Computed values

reduced-density amorphous InGaZnO₄ (ρ = 5.53 g cm⁻³), O atom (bonded to 1 Ga and 2 Zn; 3.61 Å from the defect) at an O vacancy (charge +2; the missing O was bonded to 2 In and 1 Ga; nearest metals In at 2.1 Å, In at 2.5 Å, Ga at 2.6 Å, Ga at 3.2 Å and Zn at 3.6 Å)
functional: HSE06 on r2SCAN geometries
remark: such values missed their lab check; a learned potential made the glass; includes a lasting rearrangement of the glass
oxygen-17 quadrupolar coupling C_Q: 5.78 MHz